Calculated properties

HSE06 ΔSCF on r2SCAN geometries predicts that a P-site vacancy neighboring substitutional Be on the In site in indium(III) phosphide (InP) (charge +2, atom: In with 3 P at 2.49 to 2.50 Å, 3.1 Å from the defect) (remark: such values missed their lab check, which had only other elements; one k-point can split like atoms by about 0.3 eV) has a core-level In 3d binding-energy shift (relative to the perfect crystal) of 1.11 eV.